We ran PBEsol+SOC on KPrO2 (R-3m, No. 166) and found that its D(E) averaged from about 0.2 eV below to about 0.2 eV above EF is 1.418 states/eV per atom, its largest atomic spin magnetic moment is 1.833 μ_B and its max. abs. orbital moment on a single atom is 1.304 μ_B.

When In7Sn5 (Pmm2, No. 25) is calculated with hybrid DFT (HSE06) (remark: doubtful), the D(E) averaged from about 0.4 eV below to about 0.4 eV above EF is 0.394 states/eV per atom.

When Be2Cd3SSe4 (I-4m2, No. 119) (+3% (001) biaxial strain, out-of-plane dimension fixed) is calculated with DFT (PBEsol), the mh* (harmonic average over directions) is 0.266 m_e, the E_strain is 14.59 meV atom⁻¹ and the direction-averaged in-plane stress σip (positive for tension) is 3.444 GPa.

When Sc5FePd4 (P4/mmm, No. 123) is calculated with r²SCAN+SOC, the D(E) averaged from about 0.2 eV below to about 0.2 eV above EF is 0.477 states/eV per atom.

We ran DFT (r2SCAN) on CuC2N3 (Pnma) (at 4 GPa) and found that its distance from carbon to the furthest atom in its first coordination sphere is 1.282 Å and its volume change is -15.85 %.

We ran OFR2 on Y3C (R-3m, No. 166) (at p = 1.5 GPa) and found that its D(E) averaged from about 0.2 eV below to about 0.2 eV above EF is 1.075 states/eV per atom and its average vF is 1.849 10⁵ m/s.

We ran DFT (r2SCAN) on ordered BaZnGe0.5Sn0.5 (P-6m2, No. 187) (+3% uniaxial deformation along [0001]) and found that its average lateral strain is -0.481 %.

When MgMn2Cl6 (C2/m, No. 12) is calculated with CAM-B3LYP (remark: not the ground state), the calculated band gap is 7.71 eV.